Calculations on W substituting for Cr in VMo2CrO6 (R3) (1 in 4) with mBEEF (remark: doubtful: the moment doesn't fit the electron count, so bands are partly filled on this k-mesh) yield a net spin moment of the cell of 3.492 μB and a largest spin moment on one atom of 2.205 μB.
With HSE12s, we obtain for neutral v_Hf in rhombohedral Hf2Ti3Rh (R-3m, #166) (supercell of 24 atoms) a density of states within about 0.4 eV of the Fermi level of 0.989 states/eV per atom.
With OFR2, we obtain for monoclinic SnPt7Al4 (Cm, #8) (far configuration) a density of states within about 0.4 eV of the Fermi level of 0.349 states/eV per atom.
Calculations on the (100) surface of orthorhombic LaCo2Ga5 (Immm, #71) (9.9-Å-thick slab) with r2SCAN+rVV10 yield a density of states within about 0.2 eV of the Fermi level of 0.600 states/eV per atom.
With mTASK, we obtain for Ni3Al (P63/mmc) a net moment of 0.28 μB/atom. Experimentally, Ni3Al (Pm-3m) has a saturation moment per atom of 0.0563 μB (magnetization measurement).
With GAM, we obtain for triclinic MnSb2Te4 (manganese antimony telluride) (P-1, #2) (remark: not the ground state) a largest spin moment on one atom of 4.280 μB.
With r²SCAN, we obtain for W3Mo3Al2 (R32) a density of states within about 0.2 eV of the Fermi level of 0.426 states/eV per atom.
With MACE-MPA-0 (machine-learned potential), we obtain for WC-type HfS (P-6m2) an energy of formation of -1.44 eV/atom.
With N12, we obtain for the (110) surface of tetragonal V2CrCo (P4/mmm, #123) (4.1-Å-thick slab) a work function of 4.16 eV.
With HISS+SOC, we obtain for the (110) surface of tetragonal Zr3Au (P4/mmm, #123) (9.0-Å-thick slab) (remark: doubtful: it includes the strain energy of another functional's geometry) a surface energy of 1.71 J/m2.
Calculations on the (001) surface of Sc2S3 (Fddd) (5.5 Å film) with r²SCAN yield an ionization energy of 5.64 eV.
Calculations on trigonal Ti10Ga6N (P-31m, #162) with r²SCAN yield a lattice constant a of 7.563 Å and a lattice constant c of 5.259 Å.
With HSE03, we obtain for triclinic In7GeN6As2 (P1, #1) (close dopant pair) a density of states within about 0.4 eV of the Fermi level of 0.062 states/eV per atom.
Calculations on the (11-20) surface of Ba6NiAu (P-31c) (7.7 Å film) with r²SCAN yield a mean distance to the nearest neighbour of 3.036 Å, a distance between the film's outermost nuclei of 7.017 Å and a shortest distance between two atoms of 2.763 Å.
With mBJ, we obtain for tetragonal SrMg2N2 (P4mm, #99) a computed widest gap near the Fermi level of 2.519 eV and a computed gap between filled and empty levels of 2.519 eV.
With HSE12, we obtain for the (100) surface of tetragonal LaRhPdSbAs (P4/nmm, #129) (17.9-Å-thick slab) a computed band gap of 0.00 eV.
With PET-OMat-S+D3(BJ) (machine-learned potential), we obtain for the (100) surface of tetragonal zircon bismuth orthovanadate (I41/amd, #141) (3.7-Å-thick slab) a surface energy of 0.55 J/m2.
Calculations on the (001) surface of orthorhombic LaPdGe2 (Cmcm, #63) (6.6-Å-thick slab) with r²SCAN yield a mean distance to the nearest neighbour of 2.671 Å, a distance between the film's outermost nuclei of 4.621 Å and a shortest distance between two atoms of 2.461 Å.
Calculations on La substituting for V (12-fold site) in V3B2 (P4/mbm) (1 in 18) with MACE-MPA-0 (machine-learned potential) yield a substitution energy of 4.98 eV.
With DFT-LDA, we obtain for the (100) surface of tetragonal Cs2TlCl5 (I4mm, #107) (19.3-Å-thick slab) an ionization energy of 7.06 eV.
With HSE, we obtain for monoclinic Ag2B2S3Se (C2, #5) a computed widest gap near the Fermi level of 2.775 eV and a computed gap between filled and empty levels of 2.775 eV.
With HSE, we obtain for the (110) surface of Ba2CaSeO6 (Fm-3m) (11.5 Å film) an ionization energy of 5.93 eV.
Calculations on Ru substituting for Ti in AlB2-type TiB2 (P6/mmm) (1 in 8) with OFR2 (remark: doubtful: it includes the strain energy of another functional's geometry) yield a substitution energy of 3.61 eV.
With GGA-PBEsol, we obtain for the (11-20) surface of rhombohedral Np2NSb (R-3m, #166) (6.7-Å-thick slab) a mean distance to the nearest neighbour of 2.469 Å, a distance between the film's outermost nuclei of 5.178 Å and a shortest distance between two atoms of 2.208 Å.